Simulation summary

At the r2SCAN+rVV10 level, TiNbWN<sub>3</sub> (Pm) (remark: doubtful: it includes the strain energy of another functional's geometry) shows an E<sub>f</sub> of -1.28 eV atom⁻¹.